We ran r2SCAN meta-GGA on an In atom (bonded to 6 O; 3.41 Å from the defect) at an O vacancy (charge 0; the missing O was bonded to 1 In, 1 Ga and 2 Zn; nearest metals Zn at 1.7 Å, Zn at 1.7 Å, Ga at 1.7 Å, In at 2.4 Å and In at 3.4 Å) in amorphous InGaZnO4 generated with a cooling rate of 270 K/ps (remark: not checked against measurements; a learned potential made the glass; includes a lasting rearrangement of the glass; with the core hole its sign may differ) and found that its initial-state In 1s binding-energy shift (relative to its element's mean in the defect-free film) is 0.14 eV and its initial-state In 1s binding-energy shift (relative to the same atom without the defect) is 0.19 eV.